Task: estimate the vdW-DF-C09 result for a sheet of GaS in R-3m (3 layers).
Answer: energy of cleavage 0.40 J/m2

Q: What does rev-vdW-DF2 give for a sheet of Ge2SSe in P21/m (1 layer)?
A: The energy of cleavage is 0.50 J/m2.

Task: estimate the PBE+D3(BJ) result for a sheet of GaSe in P-6m2 (1 layer).
Answer: energy of cleavage 0.30 J/m2

Q: What does PBE+D3(BJ) give for a sheet of CuTeBr in Fddd (1 layer)?
A: The energy of cleavage is 0.40 J/m2.

Q: What does PET-MAD-S 1.6+D3(BJ) (machine-learned potential) give for a sheet of WSSe in Imm2 (2 layers)?
A: The energy of cleavage is 0.49 J/m2.

Q: What does LDA give for a sheet of SnCuO<sub>2</sub> in P4mm (4 layers)?
A: The energy of cleavage is 0.25 J/m2.

Task: estimate the rev-vdW-DF2 result for a sheet of SnGeSe2 in P21/m (2 layers) (remark: doubtful).
Answer: energy of cleavage 0.42 J/m2

Q: What does LDA give for a sheet of SbTaSe<sub>4</sub> in Cm (3 layers)?
A: The energy of cleavage is 0.35 J/m2.

Task: estimate the PBE+D3(BJ) result for a sheet of Sr2CuO2I2 in I4/mmm (1 layer).
Answer: energy of cleavage 0.32 J/m2

Q: What does PET-MAD-S 1.6+D3(BJ) (machine-learned potential) give for a sheet of GaTeCl in Pnnm (3 layers)?
A: The energy of cleavage is 0.24 J/m2.

Q: What does r2SCAN+rVV10 give for a sheet of MgPbO<sub>2</sub> in P4mm (2 layers)?
A: The energy of cleavage is 0.27 J/m2.

Task: estimate the PBE+D3(BJ) result for a sheet of NbSnS<sub>2</sub>Se<sub>2</sub> in Cm (1 layer).
Answer: energy of cleavage 0.43 J/m2

Q: What does rev-vdW-DF2 give for a sheet of ScGe2SbS5 in P3m1 (1 layer)?
A: The energy of cleavage is 0.37 J/m2.

Q: What does PBE+D3(BJ) give for a sheet of Cd<sub>3</sub>ZnCl<sub>8</sub> in C2/m (1 layer)?
A: The energy of cleavage is 0.19 J/m2.

Task: estimate the PBE+D3(BJ) result for a sheet of 1T-TiSe<sub>2</sub> in P-3m1 (3 layers).
Answer: energy of cleavage 0.61 J/m2

Q: What does PBE+D3(BJ) give for a sheet of HfTiN2Cl2 in P21/m (2 layers)?
A: The energy of cleavage is 0.26 J/m2.